Simulation summary

| Crystal | Symmetry | Method | Result |
|---|---|---|---|
| orthorhombic Ge1 Ti1 W1 | Pnma | r2SCAN | number of electrons in occupied 3d states per Ti atom 2.9; barycentre of the filled part of the Ti 3d band referenced to the Fermi energy -2.12 eV; number of electrons in occupied 5d states per W atom 5.1; barycentre of the filled part of the W 5d band referenced to the Fermi energy -3.00 eV; number of electrons in occupied 4s states per Ge atom 1.3; barycentre of the filled part of the Ge 4s band referenced to the Fermi energy -10.07 eV |
| La2Au3Al4Ge | P-4m2 | r2SCAN | number of electrons in occupied 5d states per La atom 2.2; barycentre of the filled part of the La 5d band referenced to the Fermi energy -2.32 eV; number of electrons in occupied 4f states per La atom 0.2; barycentre of the filled part of the La 4f band referenced to the Fermi energy -1.93 eV; number of electrons in occupied 5d states per Au atom 9.5; barycentre of the filled part of the Au 5d band referenced to the Fermi energy -5.51 eV |